YPd<sub>8</sub> [I4/mmm] | r²SCAN | hyperbolic spectral bandwidth Δ(ħω): 0.00 eV | absorptive part ε<sub>2</sub> of the interband dielectric function averaged from 800 to 2500 nm: 40